Calculated properties

Task: estimate the DFT (PBEsol) result for Fe6CuSn4 (R-3m, #166) (at 10 GPa).
Answer: lattice constant a 5.173 Å, lattice constant c 19.93 Å, density 9.420 g/cm³, mean distance to the nearest neighbour 2.471 Å, shortest distance from Fe to its first shell of neighbours 2.431 Å and longest distance from Fe to its first shell of neighbours 2.742 Å